Calculated properties

crystal, case, functional, remark, result
a-SiO2 (4.1 OH/nm²), "N atom (in a molecule with no bond to the surface; bonded to 2 C and Zr; accepting an H bond from O; one of 4 alike) of intact adsorbed Zr(NEtMe)4, coverage 0.69 per nm²", r2SCAN ΔSCF on r2SCAN+rVV10 geometries, "its lab check passed, but had no case like this; one small patch, and a learned potential made the glass; the surface is metastable, as it has a lower form; at best metastable, as a reacted form is lower", "core-level N 1s binding energy (from the vacuum level of the adsorbate-free surface, calibrated to one measured line) 403.38 eV"
β-Si3N4(0001) slab terminated by 6.0 NH2 and 6.0 NH per square nanometer of surface, "surface N atom (bonded to 2 H and Si, and to S of the adsorbate; donating an H bond to N; level with the adsorbate-free surface's top heavy atom) beside adsorbed atomic S, coverage 0.67 per nm²", r2SCAN ΔSCF on r2SCAN+rVV10 geometries, "its lab check passed, but had no case like this; at best metastable, as a reacted form is lower", "core-level N 1s binding energy (from the vacuum level of the adsorbate-free surface, calibrated to one measured line) 404.05 eV; core-level N 1s binding-energy shift (relative to the substrate's own line) 3.63 eV; initial-state part of the N 1s shift (relative to the substrate's own line) 3.07 eV; final-state (screening) part of the N 1s shift (relative to the substrate's own line) 0.56 eV"